monoclinic antimony oxybromide (C2/m), temperature: 800 / PET-MAD corrected by r²SCAN+D4 / mean linear thermal expansion from 300 K to 800 K in dynamics under a potential corrected by DFT: 26.5 10⁻⁶/K / largest less least expansion among the cell's axes, from 300 K to 800 K, in dynamics under a potential corrected by DFT: 15.8 10⁻⁶/K